First-principles data

[PET-MAD-S 1.6 (machine-learned potential)] (0 0 1)-oriented FeSi-type PtGa surface, 7.5 Å thick: surface energy = 1.18 J/m²
[MACE-MPA-0 (machine-learned potential)] Mg3Ru2 [P4132], (001) surface, 3.5 Å film: surface energy = 1.37 J/m²
[LAK] (112̄0)-oriented ordered Ga₀.₅Al₀.₅P surface [P3m1], 9.7 Å thick (remark: doubtful: it includes the strain energy of another functional's geometry): surface energy = 0.91 J/m²
[GGA-PBEsol] Sn2CGe [R3m], (11-20) surface, 7.8 Å film: surface energy = 0.64 J/m²
[LDA] stishovite (SiO₂) [P4₂/mnm], (0 0 1) slab, 6.7 Å thick: surface energy = 3.53 J/m² [observed: SiO2 (phase not stated): mean surface energy 0.287 J/m²]
[GGA-PBEsol] (101̄0)-oriented AuCuSn₂ surface [P3̄m1], 11.0 Å thick: surface energy = 0.83 J/m²
[revPBE+D3(BJ)] AlBAs2 [R3m], (11-20) surface, 3.7 Å film (remark: doubtful: it includes the strain energy of another functional's geometry): surface energy = 0.81 J/m²
[LAK] (1 1 0)-oriented zircon-type ZrSiO₄ surface, 9.4 Å thick (remark: doubtful: it includes the strain energy of another functional's geometry): surface energy = 1.45 J/m²
[PET-OMat-S (machine-learned potential)] (112̄0)-oriented LiFeN surface [P6₃mc], 4.4 Å thick: surface energy = 1.32 J/m²
[GGA-PBEsol] (1 1 0)-oriented GdLi surface [Pm3̄m], 5.2 Å thick: surface energy = 0.71 J/m²
[RPBE] Cr [Im-3m], (110) surface, 22.1 Å film (remark: doubtful): surface energy = 3.18 J/m² [observed: Cr (bcc, Im-3m): mean surface energy 2.32 J/m² (value for 0 K)]
[PET-OMat-S (machine-learned potential)] (0 1 0)-oriented TiSi2-type TiGe₂ surface, 10.8 Å thick: surface energy = 1.28 J/m²
[SevenNet-0+D3(BJ) (machine-learned potential)] ferroelectric LiNbO3 [R3c], (11-20) surface, 7.8 Å film: surface energy = 1.31 J/m²
[LAK] (1 1 0)-oriented zinc-blende ZnS surface, 11.6 Å thick (remark: doubtful: it includes the strain energy of another functional's geometry): surface energy = 0.58 J/m²
[PET-OMat-S (machine-learned potential)] orthorhombic MnP [Pnma], (001) surface, 8.8 Å film: surface energy = 1.86 J/m²
[GGA-PBEsol] (0001)-oriented Mo₃InTe₃ surface [P6₃/m], 6.8 Å thick: surface energy = 0.92 J/m²